DFT results

Formula	Symmetry	Case	Method	Remark	Result
NbHf5N6	R32	-	r²SCAN+rVV10	-	near-Fermi-level density of states (DOS, window half-width ≈ 0.4 eV) 0.271 states/eV per atom
AlNb4SiC2	P-6m2	(11-20) slab, 7.8 Å thick	r2SCAN	-	average nearest-neighbor distance 2.263 Å; height difference between the highest and lowest nuclei in the film 6.580 Å; separation of the closest pair of atoms 2.056 Å
GeHfO3	R3m	(11-20) slab, 11.5 Å thick	HSE06	-	conduction band minimum below the vacuum level 2.32 eV
α-copper indium diselenide	-	Ta_{In} center, 1/8 substitution	SOGGA	doubtful: the moment doesn't fit the electron count, so bands are partly filled on this k-mesh	total spin magnetic moment of the cell 1.778 μB; highest spin magnetic moment among all atomic sites 0.977 μB
CuTlF3	I4/mcm	(100) slab, 8.9 Å thick	LDA	-	work function φ 6.65 eV
Be2LiNaAs2	P-3m1	(11-20) slab, 3.8 Å thick	TPSS	-	conduction band minimum below the vacuum level 2.30 eV
Sn2Sc6N	Fm-3m	-	PBEsol	-	formation energy -0.93 eV atom⁻¹
AlAg3Au4	P4/mmm	(110) slab, 10.5 Å thick	rMS-RPBEl	doubtful	near-Fermi-level density of states (DOS, window half-width ≈ 0.2 eV) 0.308 states/eV per atom